Simulation summary

wurtzite GaN, Be–Fe complex (Be_i–Fe_Ga), charge +2, spin 5/2, about Cs symmetry, nucleus: Ga with 4 N at 1.93 to 1.95 Å, 3.21 Å from the atom with the most spin, mean of 2 alike
functional: hybrid DFT (HSE06)
e²qQ/h for ⁶⁹Ga: -6.76 MHz
asymmetry parameter of the electric-field-gradient (EFG) tensor: 0.64
N↑ − N↓ in the atom's Voronoi cell: 0.010 electrons
site-projected net spin of s character (PAW sphere): 0.002 electrons
PAW-sphere p spin population of the atom: 0.005 electrons
N_d↑ − N_d↓ in the atom's PAW sphere: 0.004 electrons